Computed values

| Compound | Symmetry | System | Method | Result |
|---|---|---|---|---|
| RhAl3 intermetallic | Cmcm, No. 63 | on the lattice of AgAl3 | HSE06 hybrid DFT | density of states within about 0.2 eV of the Fermi level 0.335 states/eV per atom |
| MnPtNi2 intermetallic | C2/m, No. 12 | - | HSE03 | volume 13.3 Å³/atom |
| NaMgLaAg intermetallic | F-43m, No. 216 | - | HSE06 hybrid DFT | density of states within about 0.2 eV of the Fermi level 0.829 states/eV per atom; mean Fermi velocity 4.173 10⁵ m/s |
| Li2SrSiO4 | I-42m, No. 121 | - | OFR2 | volume 11.1 Å³/atom |